PBEsol gives the band of the Si-H stretch of SiH bonded to three Si (2 modes per cell) at the reacting site after the step Ga(CH3)3(g) → Ga(CH3)2* + CH3* (at two bonded surface atoms (bare Si and bare Si)) on otherwise H-saturated Si(110) surface (1.3 nm² supercell) (remark: not checked against measurements; the product may have lower forms) an infrared intensity (per cell, field normal to the surface) of 17 km/mol. rev-vdW-DF2 gives the band of the antisymmetric Si-O stretch of O bonded to two Si (one mode per cell) at the reacting site after the step O-H* + SiMe3(NEt2) → O-SiMe2(NEt2)* + CH4 on α-cristobalite SiO2(101) with a single-silanol density of 4.9 nm⁻² (1.6 nm² supercell) (remark: not checked against measurements; the product may have lower forms) an infrared intensity (per cell, field normal to the surface) of 270 km/mol.